When Ba₅Zn₅In [P6̄m2, hexagonal] is calculated with DFT-r2SCAN, the calculated density is 5.32 g/cm^3, the formation energy with respect to competing phases is 4 meV per atom, the cohesive energy of the solid is 2.09 eV atom⁻¹ and the density of states at the Fermi level is 0.67 per eV per atom.
When Nb7Rh [R-3m] is calculated with DFT-r2SCAN, the calculated density is 8.99 g/cm^3, the formation energy with respect to competing phases is 14 meV per atom, the cohesive energy of the solid is 6.47 eV atom⁻¹ and the density of states at the Fermi level is 0.74 per eV per atom.
When Ga4Ge2O8(OH)F3 [Pc] is calculated with DFT-r2SCAN, the calculated density is 5.27 g/cm^3, the formation energy with respect to competing phases is 3 meV per atom and the cohesive energy of the solid is 4.74 eV atom⁻¹.
When MoNi₁₅Si₂₄ [P3m1, trigonal] is calculated with DFT-r2SCAN, the calculated density is 5.23 g/cm^3, the formation energy with respect to competing phases is 84 meV per atom, the cohesive energy of the solid is 5.01 eV atom⁻¹ and the density of states at the Fermi level is 0.31 per eV per atom.
When Y₃As₂Te [P3̄m1, trigonal] is calculated with r2SCAN+rVV10, the calculated density is 5.81 g/cm^3, the formation energy with respect to competing phases is 1 meV per atom, the cohesive energy of the solid is 5.42 eV atom⁻¹ and the density of states at the Fermi level is 0.23 per eV per atom.
We ran DFT-r2SCAN on ScPdSn [P-62c] and found that its calculated density is 7.70 g/cm^3, its formation energy with respect to competing phases is -37 meV per atom, its cohesive energy of the solid is 4.68 eV atom⁻¹ and its density of states at the Fermi level is 0.33 per eV per atom.
When Mg₉Ge₅ [P6₃/m, hexagonal] is calculated with DFT-r2SCAN, the calculated density is 3.48 g/cm^3, the formation energy with respect to competing phases is 71 meV per atom and the cohesive energy of the solid is 2.75 eV atom⁻¹.
We ran DFT-PBEsol on Zr₃Zn₃N [Fd3̄m, cubic] and found that its calculated density is 7.47 g/cm^3, its formation energy with respect to competing phases is -41 meV per atom and its density of states at the Fermi level is 0.68 per eV per atom.
When NiWO4 [P2/c] is calculated with r2SCAN+U+rVV10, the calculated density is 7.99 g/cm^3 and the formation energy with respect to competing phases is -73 meV per atom.
When Hf₈Ti₈Pd₄₈O [P3m1, trigonal] (NSP calculation) is calculated with DFT-r2SCAN, the calculated density is 11.61 g/cm^3, the cohesive energy of the solid is 5.19 eV atom⁻¹ and the density of states at the Fermi level is 0.224 per eV per atom.
When double perovskite Sr₂NdBiO₆ is calculated with DFT-r2SCAN, the calculated density is 6.65 g/cm^3 and the formation energy with respect to competing phases is -25 meV per atom.
When PaSbO₅ [Pmma, orthorhombic] is calculated with DFT-r2SCAN, the calculated density is 7.23 g/cm^3, the formation energy with respect to competing phases is 91 meV per atom and the cohesive energy of the solid is 5.87 eV atom⁻¹.
When Hf14ZrTcO32 [P1] is calculated with DFT-r2SCAN, the calculated density is 9.60 g/cm^3, the formation energy with respect to competing phases is 17 meV per atom and the cohesive energy of the solid is 7.65 eV atom⁻¹.
We ran DFT-r2SCAN on barium orthovanadate [R3̄m, rhombohedral] and found that its calculated density is 5.16 g/cm^3, its formation energy with respect to competing phases is -141 meV per atom and its cohesive energy of the solid is 6.08 eV atom⁻¹. In the lab, it shows a density of 5.14 g/cm³ (hexagonal, 298 K).
We ran DFT-r2SCAN on Al₅Se₈ [F4̄3m, cubic] and found that its calculated density is 4.47 g/cm^3, its formation energy with respect to competing phases is 84 meV per atom, its cohesive energy of the solid is 3.82 eV atom⁻¹ and its density of states at the Fermi level is 0.61 per eV per atom.
When SnSb₂Te₄ [R3̄m, rhombohedral] is calculated with r2SCAN+rVV10, the calculated density is 6.29 g/cm^3, the formation energy with respect to competing phases is 3 meV per atom and the cohesive energy of the solid is 2.90 eV atom⁻¹. In the lab, it shows a density of 6.493 g/cm³ (trigonal, calculated from lattice parameters).
We ran DFT-r2SCAN on Sm2Ir3Ga9 [Cmcm] and found that its calculated density is 10.64 g/cm^3, its formation energy with respect to competing phases is -63 meV per atom and its density of states at the Fermi level is 0.26 per eV per atom.
We ran DFT-r2SCAN on CaV2O6 [C2/m] and found that its calculated density is 3.10 g/cm^3, its formation energy with respect to competing phases is -12 meV per atom and its cohesive energy of the solid is 5.98 eV atom⁻¹.
When ordered Mg₀.₂₅Zn₀.₇₅Te [I4̄2m, tetragonal] is calculated with DFT-r2SCAN, the calculated density is 5.08 g/cm^3, the formation energy with respect to competing phases is 13 meV per atom and the cohesive energy of the solid is 2.58 eV atom⁻¹.
When alpha-ZrNI [Pmmn] is calculated with r2SCAN+rVV10, the calculated density is 5.30 g/cm^3, the formation energy with respect to competing phases is -130 meV per atom and the cohesive energy of the solid is 5.74 eV atom⁻¹. Experiment gives it a density of 5.31 g/cm³ (FeOCl type, X-ray density, X-ray powder diffraction).
We ran DFT-r2SCAN on CaIn₅O₈ [F4̄3m, cubic] and found that its calculated density is 6.18 g/cm^3, its formation energy with respect to competing phases is 56 meV per atom, its cohesive energy of the solid is 4.59 eV atom⁻¹ and its density of states at the Fermi level is 0.09 per eV per atom.
We ran DFT-r2SCAN on Sr5P8 [C2/m] and found that its calculated density is 3.38 g/cm^3, its formation energy with respect to competing phases is 2 meV per atom and its cohesive energy of the solid is 3.84 eV atom⁻¹.
When rutile-type cobalt(II) fluoride is calculated with DFT-r2SCAN, the calculated density is 4.65 g/cm^3 and the cohesive energy of the solid is 4.41 eV atom⁻¹. As measured, it has a density of 4.46 g/cm³ (298 K) and a cohesive energy of 4.37 eV per atom (heats of formation).
When MgZr₃O [Cmcm, orthorhombic] is calculated with DFT-r2SCAN, the calculated density is 5.63 g/cm^3, the formation energy with respect to competing phases is 85 meV per atom, the cohesive energy of the solid is 5.46 eV atom⁻¹ and the density of states at the Fermi level is 0.56 per eV per atom.
We ran DFT-r2SCAN on CaIrIn5 [P4/mmm] and found that its calculated density is 8.20 g/cm^3, its formation energy with respect to competing phases is -8 meV per atom, its cohesive energy of the solid is 3.44 eV atom⁻¹ and its density of states at the Fermi level is 0.33 per eV per atom.
When Zn₂Ga₂O₅ [R3m, rhombohedral] is calculated with DFT-r2SCAN, the calculated density is 5.94 g/cm^3, the formation energy with respect to competing phases is 89 meV per atom and the cohesive energy of the solid is 4.38 eV atom⁻¹.
When Sc₂BiS [Pnma, orthorhombic] is calculated with DFT-r2SCAN, the calculated density is 6.00 g/cm^3, the formation energy with respect to competing phases is 12 meV per atom, the cohesive energy of the solid is 4.80 eV atom⁻¹ and the density of states at the Fermi level is 0.34 per eV per atom.
When Ni₄₈B₁₅S [Cm, monoclinic] (NSP calculation) is calculated with DFT-r2SCAN, the calculated density is 8.44 g/cm^3, the cohesive energy of the solid is 5.22 eV atom⁻¹ and the density of states at the Fermi level is 0.646 per eV per atom.
When AuPS₄ [P1̄, triclinic] is calculated with r2SCAN+rVV10, the calculated density is 3.86 g/cm^3, the formation energy with respect to competing phases is -24 meV per atom and the cohesive energy of the solid is 3.46 eV atom⁻¹.
When GeSiTe₃ [P3̄1m, trigonal] is calculated with r2SCAN+rVV10, the calculated density is 5.54 g/cm^3, the formation energy with respect to competing phases is 10 meV per atom, the cohesive energy of the solid is 3.34 eV atom⁻¹ and the density of states at the Fermi level is 0.46 per eV per atom.
We ran r2SCAN+rVV10 on Er₄BTe₃ [Cmmm, orthorhombic] and found that its calculated density is 8.54 g/cm^3, its formation energy with respect to competing phases is 45 meV per atom and its density of states at the Fermi level is 0.27 per eV per atom.
When Ag8MnAl7Te16 [I-4] is calculated with HSEsol, the calculated density is 5.47 g/cm^3 and the formation energy with respect to competing phases is 20 meV per atom.